Computed values

Ca3Ni2Ge3 (Cmcm, #63) by r2SCAN meta-GGA -> ρ_calc 4.78 g/cc, ΔE vs. competing phases 35 meV atom⁻¹, cohesive energy 3.99 eV/atom, N(EF) 0.63 per eV per atom
SrB2S4 (P2_1/c, #14) by r2SCAN meta-GGA -> ρ_calc 2.97 g/cc, ΔE vs. competing phases -18 meV atom⁻¹, cohesive energy 4.81 eV/atom
LiAg4F5 (I4, #79) by r2SCAN meta-GGA -> ρ_calc 6.94 g/cc, ΔE vs. competing phases 20 meV atom⁻¹, cohesive energy 3.29 eV/atom
LaZnIn (P6_3/mmc, #194) by r2SCAN meta-GGA -> ρ_calc 6.77 g/cc, ΔE vs. competing phases 40 meV atom⁻¹, N(EF) 0.46 per eV per atom
Sn5W8O22 (P63/m) by r2SCAN+U -> ρ_calc 8.30 g/cc, ΔE vs. competing phases 27 meV atom⁻¹
BaIn6 (Cmmm, #65) by r2SCAN meta-GGA -> ρ_calc 6.57 g/cc, ΔE vs. competing phases 63 meV atom⁻¹, cohesive energy 2.65 eV/atom, N(EF) 0.44 per eV per atom
Fe5Co24 (I-43m, #217) by r2SCAN meta-GGA -> ρ_calc 8.80 g/cc, ΔE vs. competing phases 61 meV atom⁻¹, cohesive energy 4.73 eV/atom, N(EF) 0.93 per eV per atom
HfMnFe4 (F-43m) by r2SCAN meta-GGA -> ρ_calc 9.45 g/cc, ΔE vs. competing phases 9 meV atom⁻¹, cohesive energy 4.84 eV/atom, N(EF) 0.61 per eV per atom
Rh2CrSn (I4/mmm) by OFR2 -> ρ_calc 10.54 g/cc, N(EF) 0.42 per eV per atom
AgVTeO5 (P2_1/c, #14) by r2SCAN+U -> ρ_calc 5.46 g/cc, ΔE vs. competing phases -1 meV atom⁻¹
Pb7SiTe8 (Fm-3m, #225) by r2SCAN+rVV10 -> ρ_calc 7.86 g/cc, ΔE vs. competing phases 75 meV atom⁻¹, cohesive energy 3.27 eV/atom
CaTiTeO6 (P312, #149) by r2SCAN meta-GGA -> ρ_calc 4.48 g/cc, ΔE vs. competing phases -26 meV atom⁻¹, cohesive energy 5.34 eV/atom